Calculated properties

bare Ru(0001) versus β-Si3N4(0001) with 6.0 OH and 6.0 NH per nm², initial uptake of tricarbonyl(trimethylenemethane)ruthenium after the inhibitor (dimethylamino)trimethylsilane (100 Pa; a full layer wherever it stays), precursor at 10 Pa / transition-state theory on rev-vdW-DF2//r2SCAN+rVV10 (no better than guessing on published processes) (remark: this method missed its lab check on sticking probabilities; first steps on ideal surfaces, not a film's selectivity; the limits are for a further step that takes 1 s or no time; the slab has a lower form; this approach missed its lab check on selectivity; uptake on Ru(0001) is rough; uptake on hydroxylated Si3N4 is rough) / lower limit of lg of the ratio of uptake rates, Ru(0001) over hydroxylated Si3N4, at 150 °C 11.1 / lower limit of lg of the ratio of uptake rates, Ru(0001) over hydroxylated Si3N4, at 250 °C 8.8 / lower limit of lg of the ratio of uptake rates, Ru(0001) over hydroxylated Si3N4, at 350 °C 7.2 / upper bound on log₁₀(r_Ru(0001)/r_Si3N4) for hydroxylated Si3N4 at 150 °C 19.6 / upper bound on log₁₀(r_Ru(0001)/r_Si3N4) for hydroxylated Si3N4 at 250 °C 15.5 / upper bound on log₁₀(r_Ru(0001)/r_Si3N4) for hydroxylated Si3N4 at 350 °C 12.8